First-principles data

* vitreous SiO2, reaction Si-O + HF → Si-F + H-O of one molecule with one Si-O bond, attack on Si bonded to 4 O, cleaving one 1.65 Å bond to O that bridges 2 Si at 157°, site chosen for low product energy: r²SCAN+rVV10 (remark: barely checked against measurements; a learned potential made the glass; probably about 0.2 eV too low, to judge by coupled cluster on molecules) saddle-point energy (isolated molecule + pristine glass taken as zero) 0.58 eV, activation energy relative to the molecule's lowest-energy state next to the bond 0.87 eV
* amorphous Al2O3 with 7.2 OH per 100 Å² of surface, reaction O-[C2H6ClSi]* + MoO2Cl2 → O-MoO2Cl* + [C2H6ClSi]Cl at a full inhibitor layer of dichlorodimethylsilane (bound by SiMe2Cl2 + H* → SiC2H6Cl* + HCl; 3.6 per nm²), simulation cell cross-section 1.11 nm²: optB88-vdW//r²SCAN+rVV10 (remark: not checked against measurements; one patch of a glass that a learned potential made; the slab has a lower form) ΔE‡ relative to the separated reactants 1.55 eV, Ea from the adsorbed state 2.09 eV, ΔE, separated reactants → adsorbed products 1.01 eV, overall reaction energy, separated reactants to separated products 0.09 eV
* amorphous Si3N4 with 4.3 NH2 and 4.3 NH per 100 Å² of surface, reaction N-H* + Ti(NMe2)4 → N-Ti(NMe2)3* + HNMe2 (Ti(NMe2)4 = tetrakis(dimethylamido)titanium) at a full inhibitor layer of acetylacetone (enol) (bound by Hacac + NH2* → C5H7O2* + NH3; 3.4 per nm²), simulation cell cross-section 1.16 nm²: HSE06-D3(BJ)//r²SCAN+rVV10 (remark: not checked against measurements; from a constrained structure, not a true saddle; its edge-sharing tetrahedra may be unusually reactive; one patch of a glass that a learned potential made; the slab has a lower form) ΔE‡ relative to the separated reactants 6.73 eV, Ea from the adsorbed state 7.48 eV, inhibitor-induced shift in transition-state energy (inhibited minus uninhibited surface, each at its best site) 7.20 eV
* pristine Ru(0001), reaction Ru(chd)(CO)3 → Ru(chd)(CO)3* (between the inhibitors; Ru(chd)(CO)3 = tricarbonyl(1,3-cyclohexadiene)ruthenium) at a full inhibitor layer of (dimethylamino)trimethylsilane (bound by SiMe3(NMe2) → SiC5H14N* + ½ H2; 1.9 per nm²), simulation cell cross-section 1.57 nm²: optB88-vdW//r²SCAN+rVV10 (remark: not checked against measurements; the inhibitors move aside, over an unknown barrier; the top may be a constrained point on the way into the layer) ΔE‡ relative to the separated reactants -0.51 eV, Ea from the adsorbed state 0.10 eV
* pristine W(110), reaction HfCl4 → HfCl3* + Cl* at a full inhibitor layer of ethanol (bound by EtOH → C2H5O* + ½ H2; 6.7 per nm²), simulation cell cross-section 1.48 nm²: r²SCAN+rVV10 (remark: not checked against measurements; includes a rearrangement of the surface; the inhibitors move aside, over an unknown barrier; the top may be a constrained point on the way into the layer) ΔE‡ relative to the separated reactants 0.64 eV, inhibitor-induced shift in transition-state energy (inhibited minus uninhibited surface, each at its best site) 3.66 eV